Computed values

* Ti5NiBPbSi in Pm: DFT-PBE (remark: doubtful: it includes the strain energy of another functional's geometry) energy of mixing ΔE_mix (reference states: Ti5NiBSi2 and Ti5NiBPb2, both in space group Amm2) 19.31 meV per atom